optB88-vdW predicts that Mg2SSe (space group R-3m) (-0.5% biaxial strain in the (0001) plane) has an average volume per atom of 19 Å³ per atom.